- CsSc2Te2Th (Amm2, No. 38): r²SCAN ρ_calc 6.24 g/cm³, energy relative to competing phases 94 meV atom⁻¹, cohesive energy 4.12 eV per atom, electronic density of states at the Fermi level N(EF) 0.77 per eV per atom
- B-type O3Y2: DD-RSH-CAM with spin-orbit coupling theoretical smallest vertical gap relative to the band gap Eg, both from DD-RSH-CAM 0.24 eV
- BCuO2 (I-42d, No. 122): r²SCAN K0 226 GPa
- CsF12H12N3Sn4 (P1, No. 1): r²SCAN STH binding energy 1.26 eV, self-trapped hole (STH) level above Ev 3.06 eV
- monoclinic BaBiO3 (C2/m): HSE theoretical lowest direct bandgap 1.77 eV
- Ca2O6Ru (P4_2/mnm, No. 136): HSE theoretical lowest direct bandgap 1.30 eV
- In17Li3N18 (Pm, No. 6), (001) slab: r²SCAN (remark: may be polar) surface energy per unit area 1.36 J/m^2
- Fe2GeMn (Cmcm, No. 63): r²SCAN ρ_calc 7.82 g/cm³, energy relative to competing phases 59 meV atom⁻¹, cohesive energy 4.17 eV per atom, electronic density of states at the Fermi level N(EF) 0.70 per eV per atom
- Ag7Ga3Mg2 (P-3m1, No. 164): r²SCAN E_f -0.07 eV per atom
- O5SrTi2 (Cmcm, No. 63): HSE E_f -3.15 eV per atom
- Co22Pa5Sn3 (P3m1, No. 156): r²SCAN volume 14.3 Å^3/atom
- Ca2NbO6Rb3 (C2/m, No. 12): HSEsol theoretical lowest direct bandgap 5.04 eV, ρ_calc 4.70 g/cm³, energy relative to competing phases 49 meV atom⁻¹
- BeCu2SiTe4 (I-4, No. 82), (110) slab: r²SCAN surface energy per unit area 0.54 J/m^2
- Cu3HgNa7P4 (P1, No. 1): r²SCAN energy relative to competing phases 34 meV atom⁻¹
- Al2Ti5N3 (R-3m), (01-18) surface: r²SCAN surface energy per unit area 2.06 J/m^2
- Ba8O32PbSr7 (P1, No. 1): r²SCAN modulus of rigidity 32 GPa, E-modulus 84 GPa